Calculated properties

## CuNSr (space group C2/c, #15)
r2SCAN results
calculated E$_{g}$: 0.6 eV

## Pd4Cu3Bi (space group P4/mmm)
r2SCAN results
incompressibility: 150 GPa

## Cu$_{2}$Pd$_{3}$Y (space group P6/mmm, #191)
r2SCAN results
volume: 17 A^3/atom

## Au$_{9}$Mg$_{2}$Zn (space group P4/mmm, #123)
r2SCAN results
Im ε$_{inter}$ at ħω = 3 eV: 9.5
Im ε$_{inter}$ at ħω = 5 eV: 4.7

## AlNi$_{2}$V (space group Fm$\bar{3}$m, #225)
r2SCAN results
Im ε$_{inter}$ at ħω = 3 eV: 25
Im ε$_{inter}$ at ħω = 5 eV: 5.7

## Ag$_{5}$BiS$_{6}$ (space group C2/m, #12)
r2SCAN results
volume: 20 A^3/atom

## La$_{2}$MgSi$_{3}$ (space group Fmmm, #69)
r2SCAN results
average Bader charge of La: 1.31 e
average Bader charge of Mg: 1.29 e
average Bader charge of Si: -1.30 e

## K$_{2}$MnTe$_{2}$ (space group Ibam, #72)
r2SCAN+rVV10 shifted to the HSE06 gap results
n(0): 2.14
electronic dielectric constant: 4.57
n at 589 nm: 2.28
optical birefringence (λ → ∞): 0.103
birefringence at a wavelength of 589 nm: 0.139
V$_{d}$: 10

## Au$_{2}$Ca$_{8}$Pt$_{3}$ (space group Cmmm, #65)
r2SCAN results
unscreened free-carrier plasma energy ħω_p: 2.96 eV
unscreened plasma energy (minimum over polarisation directions): 2.84 eV
lowest plasmon frequency: 10.02 eV
localized surface plasmon resonance quality factor −ε$_{1}$/ε$_{2}$ at 633 nm: 0.97
solar absorptance α$_{s}$ (opaque): 38 %
T$_{vis}$ of a 10 nm film: 46 %

## CsCuHfTe$_{3}$ (space group P2$_{1}$/m, #11)
r2SCAN+rVV10 results
convex hull distance ΔE$_{hull}$: 0.0 meV per atom
cohesion energy: 4.11 eV atom⁻¹
density: 6.40 g/cc
formation energy with SOC: -0.919 eV atom⁻¹

## half-Heusler BiNiY (space group F$\bar{4}$3m, #216)
HSE06 results
calculated E$_{g}$: 0.3 eV

## Cu$_{2}$LiP$_{2}$ (space group I4/mmm, #139)
r2SCAN results
abs. cross section per particle volume (small sphere in water, 400–700 nm): 9.1 μm²/μm³
abs. cross section per particle volume (small sphere in water, 700–1350 nm): 18 μm²/μm³

## HfRu$_{4}$Zr$_{3}$ (space group R$\bar{3}$m, #166)
r2SCAN results
reflectance dip wavelength: 460 nm
dip reflectance: 47 %

## AgBr$_{6}$CrRb (space group P312, #149)
r2SCAN+U+rVV10 results
net magnetization: 0.2 μB/atom

## Co$_{3}$CrNb$_{2}$ (space group R$\bar{3}$m, #166)
r2SCAN results
worst-axis ρ$_{0λ}$: 25.2 ×10⁻¹⁶ Ω m²

## Mg$_{14}$MnO$_{16}$Zn (space group Pmmm, #47)
r2SCAN+U results
incompressibility: 168 GPa

## Hf$_{2}$Pt$_{5}$Ru (space group Pbam, #55)
r2SCAN results
mean Bader basin volume V$_{Bader}$ of Hf: 11.4 Å^3
mean Bader basin volume V$_{Bader}$ of Ru: 15.4 Å^3
mean Bader basin volume V$_{Bader}$ of Pt: 17.7 Å^3

## CoSn$_{2}$Ti$_{6}$ (space group P$\bar{6}$2m, #189)
r2SCAN results
titanium 3d density of states at the Fermi energy per eV per titanium atom: 0.58
cobalt 3d density of states at the Fermi energy per eV per cobalt atom: 0.43
tin 5s density of states at the Fermi energy per eV per tin atom: 0.007
tin 5p density of states at the Fermi energy per eV per tin atom: 0.12

## Cu$_{2}$Se$_{2}$Sr (space group Pnma, #62)
r2SCAN shifted to the HSE06 gap results
calculated onset energy in excess of the band gap E$_{g}$: 0.09 eV
direct-transition absorption onset at α = 10 × 10⁴ cm⁻¹: 2.47 eV
absorption coefficient at 589 nm from direct transitions: 5.5 per μm
photovoltaic efficiency limit of a 0.5 μm film from direct optical transitions: 28.1 %

## Ca$_{2}$Fe$_{3}$O$_{24}$P$_{6}$Sb (space group R3, #146)
r2SCAN+U results
elastic constant C$_{15}$: 1.8 GPa

## Co$_{3}$Ga$_{4}$Ir (space group I4/mmm, #139)
r2SCAN results
Ir atomic magnetic moment μ(Ir): -0.04 Bohr magnetons

## CrF$_{6}$Sn$_{2}$ (space group C2/c, #15)
HSE06 results
calculated direct band gap: 3.15 eV
calculated energy gap including spin-orbit interaction: 3.14 eV

## Bi$_{2}$S$_{4}$Sn (space group C2/m, #12)
r2SCAN+rVV10 shifted to the HSE06 gap results
n(0): 3.93
electronic dielectric constant: 15.4
n at 589 nm: 4.38
optical birefringence (λ → ∞): 0.579
birefringence at a wavelength of 589 nm: 1.078
direct-transition absorption onset at α = 1 × 10⁴ cm⁻¹: 1.24 eV

## NiSb$_{2}$Tb (space group P4/nmm, #129)
r2SCAN results
real permittivity ε′ at 633 nm: -1.6
ε$_{2}$ at 633 nm: 9.1